SrLaAuO3 [Cmcm] by r2SCAN shifted to the HSE06 gap → long-wavelength refractive index 2.06, clamped-ion dielectric permittivity ε(∞) 4.23, refractive index n (λ = 589 nm) 2.12, birefringence Δn at long wavelengths 0.123, optical birefringence at 589 nm 0.140, Abbe number 22
NaMoO(PO4) [C2/c, no. 15] by r2SCAN+U → nearest-neighbour P–O distance 1.54 Å, nearest-neighbour Mo–O distance 1.90 Å, nearest-neighbour Na–O distance 2.29 Å
FrAgPS3 [C2/m, no. 12] by r2SCAN+rVV10 shifted to the HSE06 gap → n(589 nm) at 8° from the a axis 2.17, refractive index at 589 nm for light polarized along b 2.22, 589 nm index of refraction with vibration direction nearly normal to (001) 2.25
CrICl2 [C2/m] by r2SCAN+U+rVV10 → maximum local spin magnetic moment μ_spin within a sphere 2.83 μB
La2Ti3VO10 [C222, no. 21] by r2SCAN+U → V/N 12 Å³ per atom
Sc2Zn3Ga2 [C2/m] by r²SCAN → plasma frequency 4.29 eV, Fermi velocity vF (rms) 5.50 ×10⁵ m/s, ρλ 15.3 ×10⁻¹⁶ Ω m², min. plasma freq. 3.68 eV, largest principal value of ωp 4.57 eV, ρλ product along the best axis 13.7 ×10⁻¹⁶ Ω m²
Cs2MnGaS4 [Fddd] by HSE06 → computed bandgap energy 1.1 eV
Pd5HgP [P4/mmm, no. 123] by r²SCAN → ε2 at 3 eV excluding the intraband (Drude) term 11, ε2 at 5 eV excluding the intraband (Drude) term 4.8
Hf6InN [R-3, no. 148] by r²SCAN → bare intraband plasma frequency ħω_p 2.68 eV, minimum unscreened plasma energy over polarizations 2.55 eV, lowest-energy plasmon 16.38 eV, solar absorptance of an opaque sample 46 %, luminous transmittance of a 10 nm thick film 26 %, width of the hyperbolic region 0.00 eV
Ta2VSe6 [C2/m, no. 12] by r2SCAN+rVV10 → V quadrupolar coupling constant CQ (absolute value) 3.05 MHz, highest V NQR frequency 0.630 MHz
AgBr2Cl5 [P1, no. 1] by r2SCAN+rVV10 → energy above hull (E_hull) 71 meV per atom, cohesion energy 1.82 eV/atom, crystallographic density Dx 3.50 g/cm3
Mg3Rh2Zn4 [C2/m, no. 12] by r²SCAN → ε2 at 3 eV excluding the intraband (Drude) term 16, ε2 at 5 eV excluding the intraband (Drude) term 7.2
LaSbF8 [P21/m, no. 11] by r2SCAN + spin-orbit coupling → VB spin splitting 0.00 meV, linear-in-k valence-band spin-splitting parameter 0.00 eV Å, magnitude of the conduction-band spin splitting 0.00 meV, conduction-band spin-splitting coefficient α 0.00 eV Å
chromium antimonate [Cmmm, no. 65] by r2SCAN+U → maximum local spin magnetic moment μ_spin within a sphere 2.44 μB
HfNbAs [Pnma, no. 62] by r²SCAN → plasma frequency 3.27 eV, Fermi velocity vF (rms) 3.91 ×10⁵ m/s, ρλ 19.8 ×10⁻¹⁶ Ω m², min. plasma freq. 2.78 eV, largest principal value of ωp 3.55 eV, ρλ product along the best axis 17.0 ×10⁻¹⁶ Ω m²
Sr2ZnMoO6 [I4/m] by r2SCAN + spin-orbit coupling → VB spin splitting 0.00 meV, linear-in-k valence-band spin-splitting parameter 0.00 eV Å, magnitude of the conduction-band spin splitting 0.00 meV, conduction-band spin-splitting coefficient α 0.00 eV Å
Ti2MnGe2 [P4/mbm, no. 127] by r²SCAN → ⟨V_Bader⟩(Ti) 11.2 Å³, ⟨V_Bader⟩(Mn) 15.1 Å³, ⟨V_Bader⟩(Ge) 20.2 Å³
Ba2Co2As2N [P-1, no. 2] by r²SCAN → maximum local spin magnetic moment μ_spin within a sphere 1.45 μB
Y4MgPd [F-43m, no. 216] by r²SCAN → elastic shear modulus 21.0 GPa, modulus of elasticity 55.4 GPa, Poisson's ratio σ 0.32, crystallographic density Dx 4.82 g/cm3, incompressibility K 51.0 GPa, universal anisotropy index (5G_V/GR + KV/KR − 6) 0.02
Fe3Ir [P4/mmm, no. 123] by r²SCAN → modulus of the Ir atomic spin moment with SO coupling 0.82 μB, total spin moment (SOC included) 9.54 μB per formula unit
Ba3Au4Ga4 [Immm, no. 71] by r²SCAN (remark: metallic, and in good metals electrons carry most of the heat) → ratio of bulk to shear moduli (K/G) 3.26, longitudinal wave speed cL 3.00 km/s, S-wave velocity VS 1.40 km/s, mean sound speed 1.57 km/s, Debye temperature 158 K, lower limit of lattice thermal conductivity 0.37 W/(m·K)
Sc6In2N [Fm-3m, no. 225] by r²SCAN → bare intraband plasma frequency ħω_p 2.35 eV, lowest-energy plasmon 12.70 eV, solar absorptance of an opaque sample 50 %, luminous transmittance of a 10 nm thick film 35 %, mean imaginary dielectric constant ε₂ due to interband transitions at wavelengths of 800 to 2500 nm 23
Tl2SrCrCl6 [P-1, no. 2] by HSE06 → computed minimum direct energy gap 3.29 eV, computed Eg^SOC 3.15 eV
RbCeF5 [C2/c] by HSE06 → computed bandgap energy 4.7 eV
TiMoB3 [Cmcm] by r²SCAN → ε2 at 3 eV excluding the intraband (Drude) term 16, ε2 at 5 eV excluding the intraband (Drude) term 13
Li2Co(SO4)2 [P21/c] by r2SCAN+U → effective hole mass parallel to b 4.3 m0, hole effective mass mh* at 8° from [001] 5.4 m0, m* of holes at 8° from the normal to (100) 7.9 m0
Dy2CF2 [P-3m1] by r²SCAN (remark: 4f levels left out) → energy above hull (E_hull) 0.0 meV per atom, crystallographic density Dx 8.55 g/cm3
Cs2KCrBr6 [Fm-3m] by r2SCAN+U+rVV10 → conduction-band density-of-states effective mass 7.4 m0, conduction band effective density of states Nc at 300 K 5e+20 cm⁻³, energy offset of the next same-spin conduction band 0.00 eV, effective mass of a hole (m*h) 2.2 m0, mdh* 7.7 m0, effective density of states for holes at T = 300 K 5.3e+20 cm⁻³
ZrTeSe [C2/m] by r2SCAN+rVV10 → plasma frequency 0.48 eV, Fermi velocity vF (rms) 2.66 ×10⁵ m/s, ρλ 641 ×10⁻¹⁶ Ω m², min. plasma freq. 0.20 eV, largest principal value of ωp 0.62 eV, ρλ product along the best axis 462 ×10⁻¹⁶ Ω m²
Na4P4O8N4H4·2H2O [C2/c, no. 15] by r²SCAN → conduction-band density-of-states effective mass 0.53 m0, conduction band effective density of states Nc at 300 K 9.6e+18 cm⁻³, energy separation between the two lowest conduction bands 1.05 eV, effective mass of a hole (m*h) 40 m0, mdh* 15 m0, effective density of states for holes at T = 300 K 1.5e+21 cm⁻³
Y3Au4Ge4 [Immm, no. 71] by r²SCAN → V/N 20 Å³ per atom
Gd2HfN3 [P-3m1] by r²SCAN → 450 nm reflectance 21 %, 550 nm reflectance 10 %, 633 nm reflectance 9 %, 650 nm reflectance 15 %